Calculated properties

r²SCAN gives the (100) surface of MgCdSi2P4 in I-4 a surface energy of 1.13 J/m².